Calculated properties

Ge (space group Fd-3m), Ge-site Si at the (111) ISF, q = 0 | r2SCAN (VASP) (remark: not checked against measurements; no larger than its uncertainty) | change in the fault energy per 1% of sites (estimated for a dilute random solution): -0.2 mJ/m²